[r2SCAN+rVV10] single Mo adatom on Ta(110) with Sb in a quarter of its top layer (remark: the adatom is metastable, as it's lower once it enters or rearranges the surface; the adatom is partly embedded, or the surface buckles under it; the added element's arrangement is assumed): shortest interatomic distance to Ta at the equilibrium adsorption site (lowest in energy) = 2.43 Å, z_ad − z_top(clean) at the lowest-energy site = 1.10 Å, Bader charge in the most favourable adsorption site = -0.39 e, adatom spin moment magnitude (Hirshfeld) at the preferred adsorption site = 0.00 μ_B